First-principles data

crystal; space group; system; method; remark; result
methylated amorphous SiO2 with 2.8 Si-CH3/nm² and 1.4 OH/nm² (model of SiOCH); -; "RuO4 adsorbed on a full inhibitor layer of acetic acid (bound by AcOH + OH* → C2H3O2* + H2O; 0.7 per nm²), 1.45 nm² surface unit cell, gas-phase pressure of 10 Pa"; transition-state theory on HSE06-D3(BJ)//r2SCAN+rVV10; "not checked against measurements; one patch of a glass that a learned potential made; the slab may have a lower form; with estimated vibrations"; lg θ_eq for molecular adsorption at 250 °C, with no reactions considered -5.8
MoN; Pnma, #62; hydrogen trapped by the molybdenum vacancy, H coordinated by 1 N, vacancy formation energy included, H referenced to H2 gas and removed Mo to elemental Mo; RPBE on rescaled r2SCAN geometries; "not checked against measurements; the defect's cell may have distorted, which slightly raises its energy"; "heat of solution without zero-point correction 1.30 eV; ZPE-corrected solution energy (ZPE from r2SCAN) 1.47 eV"